Computed values

BaLuLiS2Te (space group Cmcm) by r²SCAN → hole mass (harmonic mean over directions) 0.471 m_e
NbAg2 (space group Immm) by HISS (remark: doubtful) → mean Fermi velocity 5.511 10⁵ m/s
vanadium dioxide (space group Fm-3m) by vdW-DF2 → net magnetic moment 0.33 μB per atom
AuPd2CuSn2 (space group P3m1), +1% [1-100] uniaxial strain by HSE06 → volume 17.0 Å³ per atom